Calculated properties

crystal & space group & case & method & remark & result \\
\hline
ZnS & F-43m & in tension along [110], other stresses relaxed & DFT-r2SCAN & - & transverse strain ε$_⊥$ orthogonal to [001] and the load under an applied tensile strain of 30% 1.4 %; transverse strain ε$_⊥$ orthogonal to [001] and the load under an applied tensile strain of 32.5% 1.1 % \\
pristine Al(111) & - & ordered monolayer of the carboxylic acid C19H38O2 (R-COOH → RCOO* + ½ H2, R = octadecyl), 4.84 molecules per nm², 1 per cell & rev-vdW-DF2 & this kind of calculation missed its lab check & monolayer thickness (top atom of the uncoated surface to top atom of the molecules, excluding H) 21.5 Å \\
CoSi (cobalt monosilicide) & P2$_1$3, #198 & randomly located carbon interstitial defects (C_i), 6.2 per 100 lattice sites, begun with parallel moments & r2SCAN on PBEsol geometries & the interstitials may not be on their most stable site; a cell changed shape, which a film might not allow; not fully relaxed; this functional tends to overestimate metals' moments & average local moment magnitude 0.03 μB; largest local magnetic moment magnitude 0.76 μB \\
interstitial oxygen near the interface between amorphous La$_2$O$_3$ and the underlying amorphous SiO$_2$ & - & 3.3 Å into the amorphous La2O3 from interface 1, bonded to 3 La + 1 O at charge 0, bonded to 4 La at charge -2 & DFT-r2SCAN & one site in one model; a metastable level in HSE06; the defect moves or rebonds away from this site; the same calculation in HSE06 missed its lab check & (0/-1) charge transition level above the VBM of amorphous La$_2$O$_3$ 1.35 eV \\
isolated slab with 6 metal-atom layers built from bulk P21/c ZrO$_2$ in the (001) orientation & - & 2×1 cell, bare, doped with 1 Sn for Zr per 54 Å² cell, dopants in the middle layers & r2SCAN+rVV10 & not checked against measurements; the k-mesh can miss a band edge & ionisation energy on the higher-vacuum-level side 8.15 eV; ionisation energy on the lower-vacuum-level side 7.95 eV; E$_{vac}$ − E$_{CBM}$ at the surface with the higher vacuum level 4.12 eV; electron affinity (E$_{vac}$ − E$_C$), lower-E$_{vac}$ surface 3.93 eV; calculated bandgap energy (counting any surface states) 4.03 eV \\
gaseous (SiF3)2O & - & name: hexafluorodisiloxane & G0W0@ωB97X-D3(BJ)//ωB97X-D3(BJ) & not checked against measurements & binding energy of occupied level 9, counted from the highest, with levels of like energy grouped 20.7 eV; binding energy of occupied level 10, counted from the highest, with levels of like energy grouped 22.1 eV; binding energy of occupied level 11, counted from the highest, with levels of like energy grouped 33.3 eV; binding energy of occupied level 12, counted from the highest, with levels of like energy grouped 38.5 eV; binding energy of occupied level 13, counted from the highest, with levels of like energy grouped 39.3 eV \\
an O vacancy with added H near the interface of orthorhombic Hf0.5Zr0.5O2(100) on amorphous SiO2 & - & 1.8 Å into the orthorhombic Hf0.5Zr0.5O2 from interface 1 & DFT-HSE06 & one site in one model; not checked against measurements & binding energy (positive if bound) relative to interstitial H 6.2 Å into the orthorhombic Hf0.5Zr0.5O2 (Fermi level at the CBM of orthorhombic Hf0.5Zr0.5O2) 0.11 eV \\
HfSiO4 & I41/amd & F on O's site next to Si on Hf's site, in its lowest form at each charge & DFT-HSE06 & not checked against measurements & relaxation volume (charge state +1, electron reservoir at the VBM) -6.1 Å3; V$_{rel}$ (q = +1, E$_F$ = CBM) -2.2 Å3; gradient of formation energy against tensile biaxial strain, (001) plane, charge +1, p-type limit (E$_F$ at VBM) 298 meV/%; rate of change of the formation energy with uniaxial-stress tensile strain along [100], q = +1, Fermi energy at the valence band edge, lowest value over orientations 60 meV/%; max ∂E$_{form}$/∂ε for [100] uniaxial stress, tension positive, maximum taken over orientations, charge state q = +1, ε$_F$ = VBM 224 meV/% \\